1. NiSiP2 in P3m1, Sn substituting for Si, 25% Sn: GGA-PBEsol electronic density of states near the Fermi level (within about 0.4 eV) 0.370 states/eV per atom
2. Y2Au2Zn2Hg in C2/m: GGA-PBEsol electronic density of states near the Fermi level (within about 0.4 eV) 0.528 states/eV per atom, mixing energy relative to Y2Au2Zn3 and Y2Au2Hg3 in the C2/m structure -16.69 meV atom⁻¹
3. AgInSn in P2/m: GGA-PBEsol electronic density of states near the Fermi level (within about 0.4 eV) 0.369 states/eV per atom
4. LaRhSn5 in P4/mmm, indium substitutional on tin (11-fold site), 1 in 20: r2SCAN+rVV10 (remark: doubtful: the cells may differ in a second way, such as a distortion that only some of them made, so their differences needn't come from the stated change) electronic density of states near the Fermi level (within about 0.4 eV) 0.405 states/eV per atom
5. SrNiCuZn in R3m, cobalt substitutional on nickel, 1 in 8: r2SCAN+rVV10 electronic density of states near the Fermi level (within about 0.4 eV) 0.522 states/eV per atom
6. Pd3Ni5Ge4 in Pm, neutral Ni vacancy (next to 5 Ge, 4 Ni and 4 Pd), 24-atom cell: GGA-PBEsol electronic density of states near the Fermi level (within about 0.4 eV) 0.511 states/eV per atom
7. Hf2NbSb in P4/mmm: HSE electronic density of states near the Fermi level (within about 0.4 eV) 0.499 states/eV per atom
8. Cu2Pd4AuSn in Amm2: mBEEF electronic density of states near the Fermi level (within about 0.4 eV) 0.349 states/eV per atom
9. LaRhSn3 in I4mm: LDA electronic density of states near the Fermi level (within about 0.4 eV) 0.390 states/eV per atom
10. Mn3Si in Pmmn, neutral manganese-on-silicon antisite, 32-atom cell: r²SCAN (remark: doubtful: the cell may not be fully relaxed) electronic density of states near the Fermi level (within about 0.4 eV) 0.770 states/eV per atom, spin polarization near the Fermi level 0.74 %, net magnetic moment of the simulation cell (spin only) 76.27 Bohr magnetons, max. atomic spin moment m_s 3.317 Bohr magnetons
11. Sr2In2Al in C2/m, neutral aluminum self-interstitial, 30-atom cell: HSE electronic density of states near the Fermi level (within about 0.4 eV) 0.374 states/eV per atom
12. Ti5C3P2 in R-3m, silicon substitutional on carbon (site 1 of 2), 1 in 12: r2SCAN+D3(BJ)-ATM electronic density of states near the Fermi level (within about 0.4 eV) 0.386 states/eV per atom
13. Hf4Zr3N8 in C2/m, tungsten substitutional on zirconium (site 2 of 2), 1 in 6: r2SCAN+D3(BJ) electronic density of states near the Fermi level (within about 0.4 eV) 0.237 states/eV per atom
14. Ti2Ag in I4/mmm: WC electronic density of states near the Fermi level (within about 0.4 eV) 0.832 states/eV per atom
15. Ca2ZnGa3Al4 in P-4m2: GGA-PBEsol (remark: doubtful) electronic density of states near the Fermi level (within about 0.4 eV) 0.244 states/eV per atom
16. SrAg6Zn6 in C2/m, neutral silver self-interstitial, 26-atom cell: GAM electronic density of states near the Fermi level (within about 0.4 eV) 0.309 states/eV per atom